| Formula | Case | Theory | Remark | Result |
|---|---|---|---|---|
| Ga2O3 (amorphous) | O atom (bonded to 3 Ga; 2.45 Å from the defect) (the lower in coupling of 2 such) at interstitial H (charge -1; as a hydroxyl; nearest metals Ga at 2.5 Å, Ga at 2.6 Å, Ga at 3.1 Å, Ga at 3.1 Å and Ga at 3.2 Å) | HSE06 on r2SCAN geometries | such values missed their lab check; a learned potential made the glass; metals trap two of the electrons; includes a lasting rearrangement of the glass | NQCC C_Q for ¹⁷O 6.31 MHz |
| amorphous In-Ga-O with In:Ga = 3:1 | O atom (bonded to 2 In and 1 Ga; 4.00 Å from the defect) at an O vacancy (charge +2; the missing O was bonded to 2 In and 1 Ga; nearest metals In at 2.3 Å, Ga at 2.3 Å, In at 2.4 Å, Ga at 3.2 Å and In at 3.4 Å) | HSE06 on r2SCAN geometries | such values missed their lab check; a learned potential made the glass; includes a lasting rearrangement of the glass | NQCC C_Q for ¹⁷O 5.54 MHz |
| amorphous Ga-Zn-O with Ga:Zn = 1:1 | O atom (bonded to 2 Ga and 2 Zn; 3.76 Å from the defect) at interstitial H (charge +1; as a hydroxyl; nearest metals Zn at 2.2 Å, Ga at 2.3 Å, Zn at 2.4 Å, Zn at 2.6 Å and Ga at 2.6 Å) | HSE06 on r2SCAN geometries | such values missed their lab check; a learned potential made the glass | NQCC C_Q for ¹⁷O 2.57 MHz |
| amorphous Ga-Zn-O with Ga:Zn = 1:5 | O atom (bonded to 1 Ga and 3 Zn; 3.84 Å from the defect) at interstitial H (charge +1; as a hydroxyl; nearest metals Zn at 2.4 Å, Ga at 2.5 Å, Zn at 2.6 Å, Zn at 2.6 Å and Zn at 2.8 Å) | LAK on r2SCAN geometries | such values missed their lab check; a learned potential made the glass; includes a lasting rearrangement of the glass | NQCC C_Q for ¹⁷O 3.71 MHz |
| a-In–Ga–Zn–O with cation ratio In:Ga:Zn = 1:1:2 | O atom (bonded to 2 In and 2 Zn; 2.75 Å from the defect) at an O vacancy (charge +2; the missing O was bonded to 4 In; nearest metals In at 2.3 Å, In at 2.4 Å, In at 2.4 Å, Zn at 2.8 Å and In at 3.3 Å) | r²SCAN | such values missed their lab check; a learned potential made the glass; includes a lasting rearrangement of the glass | NQCC C_Q for ¹⁷O 2.78 MHz; EFG tensor asymmetry 0.69 |
| amorphous In-Zn-O with In:Zn = 2:1 | O atom (bonded to 3 In and 1 Zn; 2.72 Å from the defect) at interstitial H (charge -1; as a hydroxyl; nearest metals Zn at 2.2 Å, In at 2.3 Å, In at 2.4 Å, In at 2.6 Å and Zn at 2.7 Å) | HSE06 on r2SCAN geometries | such values missed their lab check; a learned potential made the glass; it may ionize in a larger cell; metals trap two of the electrons, and in HSE06 such forms are almost never as stable as charge +1; includes a lasting rearrangement of the glass | NQCC C_Q for ¹⁷O 2.47 MHz |
| a-In–Ga–Zn–O with cation ratio In:Ga:Zn = 1:3:6 | O atom (bonded to 2 Ga and 1 Zn; 2.63 Å from the defect) at an O vacancy holding one H (charge -1; as H on metal; the missing O was bonded to 1 Ga and 3 Zn; nearest metals Zn at 1.5 Å, Ga at 1.7 Å, Zn at 2.0 Å, Zn at 2.3 Å and Ga at 3.5 Å) | LAK on r2SCAN geometries | such values missed their lab check; a learned potential made the glass; metals trap two of the electrons, and in HSE06 such forms are almost never as stable as charge +1 | NQCC C_Q for ¹⁷O 5.21 MHz |
| amorphous In-Zn oxide (In:Zn = 5:1) | O atom (bonded to 4 In at 2.09 to 2.24 Å), defect-free, quenched sample 7 | r2SCAN with semicore states | such values missed their lab check; a learned potential made the glass | NQCC C_Q for ¹⁷O 3.24 MHz |